{"compound": "Ge (110) (Fd-3m)/Ba₂MgWO₆ (110) (Fm-3m) interface, coincidence cell 2", "method": "r²SCAN+rVV10", "work of separation [J/m2]": 1.15, "minimum interfacial distance [Å]": 1.95, "interfacial dipole energy [eV]": 1.84}
{"compound": "Pm-3m TmMg(100) on P63/mmc Mg(0001)", "method": "r²SCAN+rVV10", "work of separation [J/m2]": 1.66, "minimum interfacial distance [Å]": 3.10, "work function difference (TmMg minus Mg) [eV]": -0.740}
{"compound": "KMgF₃ (110) (Pm-3m)/GaAs (110) (F-43m) interface, coincidence cell 2", "method": "r²SCAN+rVV10", "work of separation [J/m2]": 0.774, "minimum interfacial distance [Å]": 2.06, "interfacial dipole energy [eV]": -1.46}
{"compound": "I4/mmm TiAl3(001) on P4mm BaTiO3(110)", "method": "r²SCAN+rVV10", "remark": "this method failed a lab check: work of separation", "work of separation [J/m2]": 2.00}
{"compound": "MgSc₂S₄ (100) (Fd-3m)/Cu₂ZnSnS₄ (100) (I-4) interface, coincidence cell 2", "method": "r²SCAN+rVV10", "work of separation [J/m2]": 1.18, "minimum interfacial distance [Å]": 2.09, "interfacial dipole energy [eV]": 1.14}
{"compound": "BP (110) (F-43m)/CaGe₂O₅ (100) (P-1) interface", "method": "r²SCAN+rVV10", "work of separation [J/m2]": 1.15, "minimum interfacial distance [Å]": 1.43, "interfacial dipole energy [eV]": -0.522}
{"compound": "Pt (111) (Fm-3m)/Cu (111) (Fm-3m) interface, coincidence cell 3", "method": "r²SCAN+rVV10", "work of separation [J/m2]": 4.10, "minimum interfacial distance [Å]": 2.42, "work function difference (Pt minus Cu) [eV]": 0.770}
{"compound": "YScO₃ (001) (Pnma)/CuInS₂ (110) (I-42d) interface, coincidence cell 2", "method": "r²SCAN+rVV10", "work of separation [J/m2]": 1.13, "minimum interfacial distance [Å]": 1.96, "interfacial dipole energy [eV]": -0.781}
{"compound": "Fddd TiSi2(001) on P4/nmm PrSF(001)", "method": "r²SCAN+rVV10", "remark": "this method failed a lab check: work of separation", "work of separation [J/m2]": 1.18}
{"compound": "Ag₂SiO₃ (001) (P2₁2₁2₁)/BAsO₄ (100) (I-4) interface", "method": "r²SCAN+rVV10", "work of separation [J/m2]": 1.55, "minimum interfacial distance [Å]": 1.45, "interfacial dipole energy [eV]": -1.98}
{"compound": "Ag₂BaSnSe₄ (001) (I222)/ZnSiN₂ (010) (Pna2₁) interface", "method": "r²SCAN+rVV10", "work of separation [J/m2]": 1.10, "minimum interfacial distance [Å]": 2.15, "interfacial dipole energy [eV]": -0.459}
{"compound": "Ag (100) (Fm-3m)/InSe (0001) (P6₃/mmc) interface", "method": "r²SCAN+rVV10", "remark": "this method failed a lab check: work of separation", "work of separation [J/m2]": 0.592}
{"compound": "Si₃Ge (112) (P-4m2) [diamond structure (110)]/Si (110) (Fd-3m) interface", "method": "r²SCAN+rVV10", "work of separation [J/m2]": 3.60, "minimum interfacial distance [Å]": 2.35, "interfacial dipole energy [eV]": -0.00185}
{"compound": "KCuO₂ (010) (Cmcm)/CaI₂ (0001) (P-3m1) interface", "method": "r²SCAN+rVV10", "work of separation [J/m2]": 0.137, "minimum interfacial distance [Å]": 3.48, "interfacial dipole energy [eV]": -0.253}
{"compound": "Fm-3m ZrN(100) on P4/mmm BaNb4O6(001)", "method": "r²SCAN+rVV10", "work of separation [J/m2]": 1.46, "minimum interfacial distance [Å]": 2.28, "work function difference (ZrN minus BaNb₄O₆) [eV]": -1.00}
{"compound": "AlGaN₂ (100) (Pmc2₁) [wurtzite (11-20)]/Fe₂O₃ (01-12) (R-3c) interface", "method": "r²SCAN+rVV10", "work of separation [J/m2]": 3.24, "minimum interfacial distance [Å]": 1.80, "interfacial dipole energy [eV]": -0.168}
{"compound": "Pbam Bi2Al4O9(010) on I-42d CuGaS2(101)", "method": "r²SCAN+rVV10", "work of separation [J/m2]": 0.347, "minimum interfacial distance [Å]": 1.87, "interfacial dipole energy [eV]": -1.44}
{"compound": "Cr₅B₃ (112) (I4/mcm)/IrGe₄ (10-10) (P3₁21) interface", "method": "r²SCAN+rVV10", "work of separation [J/m2]": 4.11, "minimum interfacial distance [Å]": 2.22, "work function difference (Cr₅B₃ minus IrGe₄) [eV]": 0.387}
{"compound": "SrWO₄ (001) (I4₁/a)/Ge (100) (Fd-3m) interface", "method": "r²SCAN+rVV10", "work of separation [J/m2]": 0.644, "minimum interfacial distance [Å]": 2.03, "interfacial dipole energy [eV]": -1.53}
{"compound": "K₃P (0001) (P6₃/mmc)/KI (110) (Fm-3m) interface", "method": "r²SCAN+rVV10", "work of separation [J/m2]": 0.319, "minimum interfacial distance [Å]": 3.14, "interfacial dipole energy [eV]": -0.101}
{"compound": "Cu (100) (Fm-3m)/ZrO₂ (100) (Pca2₁) interface", "method": "r²SCAN+rVV10", "remark": "this method failed a lab check: work of separation", "work of separation [J/m2]": 1.14}
{"compound": "Cu₂HgSiS₄ (010) (Pmn2₁)/La₂SiO₅ (10-1) (P2₁/c) interface", "method": "r²SCAN+rVV10", "work of separation [J/m2]": 0.471, "minimum interfacial distance [Å]": 2.03, "interfacial dipole energy [eV]": 0.710}
{"compound": "YSi₂ (001) (I4₁/amd)/VN (100) (Fm-3m) interface", "method": "r²SCAN+rVV10", "work of separation [J/m2]": 1.73, "minimum interfacial distance [Å]": 1.90, "work function difference (YSi₂ minus VN) [eV]": 0.824}
{"compound": "RhF₃ (01-12) (R-3c)/Al₂O₃ (01-12) (R-3c) interface", "method": "r²SCAN+rVV10", "work of separation [J/m2]": 1.77, "minimum interfacial distance [Å]": 1.72, "interfacial dipole energy [eV]": 2.19}
{"compound": "F-43m GaP(110) on P42/mnm SnO2(100), fit 2", "method": "r²SCAN+rVV10", "work of separation [J/m2]": 1.08, "minimum interfacial distance [Å]": 1.64, "interfacial dipole energy [eV]": -0.992}
{"compound": "PbTiO₃ (100) (P4mm)/Sb₂Se₃ (100) (Pnma) interface", "method": "r²SCAN+rVV10", "work of separation [J/m2]": 0.397, "minimum interfacial distance [Å]": 2.69, "interfacial dipole energy [eV]": 0.325}
{"compound": "RbNdO₂ (10-14) (R-3m)/GaAs (111)B (F-43m) interface, coincidence cell 2", "method": "r²SCAN+rVV10", "work of separation [J/m2]": 1.09, "minimum interfacial distance [Å]": 1.82, "interfacial dipole energy [eV]": -2.33}
{"compound": "KBiS₂ (10-11) (R-3m)/Si (110) (Fd-3m) interface, coincidence cell 4", "method": "r²SCAN+rVV10", "work of separation [J/m2]": 1.20, "minimum interfacial distance [Å]": 2.06, "interfacial dipole energy [eV]": -1.38}
{"compound": "Cd (0001) on a Ta-terminated tungsten carbide-type TaN (10−12) substrate", "method": "r²SCAN+rVV10", "work of separation [J/m2]": 2.57, "work of adhesion (limited to the metal's work of cohesion) [J/m2]": 0.919, "Young–Dupré contact angle [degrees]": 0, "interface spacing [Å]": 1.77}
{"compound": "Sc₂S₃ (001) (Fddd)/CaMg₂N₂ (0001) (P-3m1) interface", "method": "r²SCAN+rVV10", "work of separation [J/m2]": 1.22, "minimum interfacial distance [Å]": 2.05, "interfacial dipole energy [eV]": 1.80}
{"compound": "Pnma TiSi(110) on Fm-3m Au(110), fit 2", "method": "r²SCAN+rVV10", "work of separation [J/m2]": 2.85, "minimum interfacial distance [Å]": 2.36, "work function difference (TiSi minus Au) [eV]": -0.959}
{"compound": "Fm-3m Al(110) on I-42d ZnGeAs2(110)", "method": "r²SCAN+rVV10", "remark": "this method failed a lab check: work of separation", "work of separation [J/m2]": 1.19}